Simulation summary

rev-vdW-DF2 gives nitrogen interstitial in the subsurface region of Al3Ta(110) (Al-terminated) (the most weakly bound atom of an adsorbed layer of 4.3 N atoms/nm² (3 per cell), with the others left on the surface, most stable site 2.15 to 5 Å deep) a vertical position of N above the clean surface's outermost atoms of -3.85 Å, a N–Al NN distance of 1.97 Å, a N–Ta NN distance of 2.10 Å, a minimum separation between this N and the remaining N adatoms of 5.19 Å and a Bader charge on N of -2.52 e. rev-vdW-DF2 gives C54-TiSi2(131), Si/Ti termination, with N in a subsurface interstitial site (axes a < b < c, 1.4 N atoms/nm², most stable site up to 2.15 Å deep) a vertical position of N above the clean surface's outermost atoms of -0.64 Å, a N–Si NN distance of 1.81 Å, a N–Ti NN distance of 1.91 Å and a Bader charge on N of -1.94 e. rev-vdW-DF2 gives the nitrogen atom adsorbed on the (111) surface of molybdenum (the most weakly bound atom of an adsorbed layer of 9.7 N atoms/nm² (5 per cell), with the others left on the surface, most stable site) (remark: the layer reconstructs the surface, and other reconstructions may be lower) a vertical position of N above the clean surface's outermost atoms of 1.99 Å, a N–Mo NN distance of 1.84 Å, a minimum separation between this N and the remaining N adatoms of 2.85 Å and a Bader charge on N of -1.04 e. rev-vdW-DF2 predicts that N incorporated interstitially just under the mixed Al–Ni termination of NiAl(110) (the most weakly bound atom of an adsorbed layer of 5.7 N atoms/nm² (4 per cell), with the others left on the surface, most stable site 2.15 to 4.3 Å deep) has a vertical position of N above the clean surface's outermost atoms of -2.20 Å, a N–Ni NN distance of 1.89 Å, a N–Al NN distance of 1.90 Å, a minimum separation between this N and the remaining N adatoms of 3.16 Å and a Bader charge on N of -1.99 e. rev-vdW-DF2 predicts that the TS for N hopping inward at the stepped Ru(10-15) face (the most weakly bound atom of an adsorbed layer of 9.9 N atoms/nm² (10 per cell), with the others left on the surface, between its most stable site up to 2.15 Å deep and that 2.15 to 4.3 Å deep) has a vertical position of N above the clean surface's outermost atoms of -1.66 Å, a N–Ru NN distance of 1.87 Å, a minimum separation between this N and the remaining N adatoms of 2.87 Å and a Bader charge on N of -0.95 e. rev-vdW-DF2 predicts that atomic N on the Si/Ti-terminated Ti5Si3(0001) surface (the most weakly bound atom of an adsorbed layer of 10.4 N atoms/nm² (5 per cell), with the others left on the surface, most stable site) (remark: metastable, as a structure with one of the layer's atoms under the surface lies lower) has a vertical position of N above the clean surface's outermost atoms of 0.99 Å, a N–Si NN distance of 1.70 Å, a N–Ti NN distance of 1.85 Å, a minimum separation between this N and the remaining N adatoms of 2.59 Å and a Bader charge on N of -1.66 e.